## V2HfO6 (No. 12)
r²SCAN+U results
average frequency weighted by the Hf partial VDOS: 135 cm-1
average frequency weighted by the V partial VDOS: 379 cm-1
average frequency weighted by the O partial VDOS: 441 cm-1

## RhScLa2O6 (No. 14)
r2SCAN meta-GGA results
average frequency weighted by the La partial VDOS: 126 cm-1
average frequency weighted by the Sc partial VDOS: 306 cm-1
average frequency weighted by the Rh partial VDOS: 249 cm-1
average frequency weighted by the O partial VDOS: 398 cm-1

## HgAl2Se4 (Fd-3m)
r2SCAN meta-GGA results
average frequency weighted by the Hg partial VDOS: 67 cm-1
average frequency weighted by the Al partial VDOS: 249 cm-1
average frequency weighted by the Se partial VDOS: 155 cm-1

## CuLaTe2 (No. 14)
r²SCAN+rVV10 results
average frequency weighted by the La partial VDOS: 101 cm-1
average frequency weighted by the Cu partial VDOS: 104 cm-1
average frequency weighted by the Te partial VDOS: 106 cm-1

## Cu2FeSnS4 (P-42m)
r2SCAN meta-GGA results
average frequency weighted by the Cu partial VDOS: 116 cm-1
average frequency weighted by the Fe partial VDOS: 176 cm-1
average frequency weighted by the Sn partial VDOS: 137 cm-1
average frequency weighted by the S partial VDOS: 262 cm-1

## In3Y9N2 (No. 164)
r2SCAN meta-GGA results
average frequency weighted by the Y partial VDOS: 128 cm-1
average frequency weighted by the In partial VDOS: 97 cm-1
average frequency weighted by the N partial VDOS: 366 cm-1

## PdBa3NaO6 (No. 167)
r2SCAN meta-GGA results
⟨ωph⟩: 256 cm-1
Debye temperature from the first moment of the phonon density of states: 491 K
largest phonon band gap: 19 cm-1
zero-point energy: 47.6 meV/atom
constant-volume specific heat capacity at 298 K: 0.371 J/g·K

## RhCeAs (No. 62)
r2SCAN meta-GGA results
⟨ωph⟩: 128 cm-1
Debye temperature from the first moment of the phonon density of states: 245 K
largest phonon band gap: 48 cm-1
zero-point energy: 23.8 meV/atom
constant-volume specific heat capacity at 298 K: 0.226 J/g·K

## ZrTeSeS (No. 11)
r²SCAN+rVV10 results
⟨ωph⟩: 166 cm-1
Debye temperature from the first moment of the phonon density of states: 318 K
largest phonon band gap: 0 cm-1
zero-point energy: 30.9 meV/atom
constant-volume specific heat capacity at 298 K: 0.284 J/g·K

## Sr4Mn3O10 (Cmce)
r²SCAN+U results
average frequency weighted by the Sr partial VDOS: 130 cm-1
average frequency weighted by the Mn partial VDOS: 349 cm-1
average frequency weighted by the O partial VDOS: 415 cm-1

## RbLi6B2O6F (No. 62)
r2SCAN meta-GGA results
average frequency weighted by the Rb partial VDOS: 71 cm-1
average frequency weighted by the Li partial VDOS: 444 cm-1
average frequency weighted by the B partial VDOS: 902 cm-1
average frequency weighted by the O partial VDOS: 471 cm-1
average frequency weighted by the F partial VDOS: 216 cm-1

## Al2CaSe2S2 (No. 66)
r2SCAN meta-GGA results
average frequency weighted by the Ca partial VDOS: 127 cm-1
average frequency weighted by the Al partial VDOS: 323 cm-1
average frequency weighted by the Se partial VDOS: 145 cm-1
average frequency weighted by the S partial VDOS: 243 cm-1

## Ba2Ag2TeSeF2 (P4mm)
r2SCAN meta-GGA results
average frequency weighted by the Ag partial VDOS: 63 cm-1
average frequency weighted by the Ba partial VDOS: 95 cm-1
average frequency weighted by the Te partial VDOS: 100 cm-1
average frequency weighted by the Se partial VDOS: 116 cm-1
average frequency weighted by the F partial VDOS: 217 cm-1

## RuAsTe (No. 14)
r2SCAN meta-GGA results
average frequency weighted by the Ru partial VDOS: 202 cm-1
average frequency weighted by the As partial VDOS: 186 cm-1
average frequency weighted by the Te partial VDOS: 162 cm-1

## W4Ni2C (Fd-3m)
r2SCAN meta-GGA results
average frequency weighted by the W partial VDOS: 144 cm-1
average frequency weighted by the Ni partial VDOS: 227 cm-1
average frequency weighted by the C partial VDOS: 649 cm-1

## AlSnO4B (No. 62)
r2SCAN meta-GGA results
average frequency weighted by the Al partial VDOS: 420 cm-1
average frequency weighted by the Sn partial VDOS: 137 cm-1
average frequency weighted by the B partial VDOS: 903 cm-1
average frequency weighted by the O partial VDOS: 527 cm-1

## Hf7TiO16 (P-1)
r2SCAN meta-GGA results
average frequency weighted by the Hf partial VDOS: 169 cm-1
average frequency weighted by the Ti partial VDOS: 299 cm-1
average frequency weighted by the O partial VDOS: 466 cm-1

## Pt2Ca5 (No. 15)
r2SCAN meta-GGA results
average frequency weighted by the Ca partial VDOS: 151 cm-1
average frequency weighted by the Pt partial VDOS: 67 cm-1

## In3Hg2Ag3Te8 (No. 81)
r²SCAN+rVV10 results
⟨ωph⟩: 98 cm-1
Debye temperature from the first moment of the phonon density of states: 188 K
largest phonon band gap: 16 cm-1
zero-point energy: 18.2 meV/atom
constant-volume specific heat capacity at 298 K: 0.186 J/g·K

## VZnO3 (No. 62)
r²SCAN+U results
average frequency weighted by the Zn partial VDOS: 162 cm-1
average frequency weighted by the V partial VDOS: 293 cm-1
average frequency weighted by the O partial VDOS: 433 cm-1

## WBa2O5 (No. 62)
r2SCAN meta-GGA results
average frequency weighted by the Ba partial VDOS: 100 cm-1
average frequency weighted by the W partial VDOS: 187 cm-1
average frequency weighted by the O partial VDOS: 405 cm-1

## Mg2NF (I41/amd)
r2SCAN meta-GGA results
average frequency weighted by the Mg partial VDOS: 325 cm-1
average frequency weighted by the N partial VDOS: 517 cm-1
average frequency weighted by the F partial VDOS: 250 cm-1

## AuLiF4 (No. 15)
r2SCAN meta-GGA results
average frequency weighted by the Li partial VDOS: 341 cm-1
average frequency weighted by the Au partial VDOS: 145 cm-1
average frequency weighted by the F partial VDOS: 318 cm-1

## CaCrB3O7 (Cmme)
r²SCAN+U results
average frequency weighted by the Ca partial VDOS: 170 cm-1
average frequency weighted by the Cr partial VDOS: 340 cm-1
average frequency weighted by the B partial VDOS: 835 cm-1
average frequency weighted by the O partial VDOS: 576 cm-1

## FeCo6Ga5 (Cmmm)
r2SCAN meta-GGA results
average frequency weighted by the Fe partial VDOS: 221 cm-1
average frequency weighted by the Co partial VDOS: 203 cm-1
average frequency weighted by the Ga partial VDOS: 191 cm-1

## In2Mg6N (No. 225)
r2SCAN meta-GGA results
average frequency weighted by the Mg partial VDOS: 211 cm-1
average frequency weighted by the In partial VDOS: 91 cm-1
average frequency weighted by the N partial VDOS: 400 cm-1

## KInF4 (Pnma)
r2SCAN meta-GGA results
average frequency weighted by the K partial VDOS: 121 cm-1
average frequency weighted by the In partial VDOS: 184 cm-1
average frequency weighted by the F partial VDOS: 265 cm-1

## VTi2O6 (No. 58)
r²SCAN+U results
average frequency weighted by the Ti partial VDOS: 292 cm-1
average frequency weighted by the V partial VDOS: 288 cm-1
average frequency weighted by the O partial VDOS: 449 cm-1

## alpha-Na2S2
r2SCAN meta-GGA results
average frequency weighted by the Na partial VDOS: 159 cm-1
average frequency weighted by the S partial VDOS: 194 cm-1

## GaInZnO4 (No. 63)
r2SCAN meta-GGA results
average frequency weighted by the Zn partial VDOS: 182 cm-1
average frequency weighted by the In partial VDOS: 175 cm-1
average frequency weighted by the Ga partial VDOS: 247 cm-1
average frequency weighted by the O partial VDOS: 453 cm-1

## Ni4Co (No. 166)
r2SCAN meta-GGA results
average frequency weighted by the Co partial VDOS: 201 cm-1
average frequency weighted by the Ni partial VDOS: 208 cm-1

## CaSrTe2 (No. 123)
r²SCAN+rVV10 results
average frequency weighted by the Sr partial VDOS: 117 cm-1
average frequency weighted by the Ca partial VDOS: 140 cm-1
average frequency weighted by the Te partial VDOS: 91 cm-1